DFT results

At the optB88-vdW level, tetragonal perovskite strontium hafnate (biaxially strained by -1.5% in the (110) plane) shows a strain energy Es of 7.629 meV atom⁻¹ and a half-trace of the in-plane stress tensor (compression negative) of -6.078 GPa.